First-principles data

AlInLa6 (space group P4/mmm, No. 123) by r2SCAN+rVV10 -> net magnetization 0.00 Bohr magnetons per atom
SnCd2Yb (space group P4/mmm, No. 123) by BEEF-vdW -> calculated density 8.40 g/cm³, electronic density of states at the Fermi level N(E_F) 0.60 per eV per atom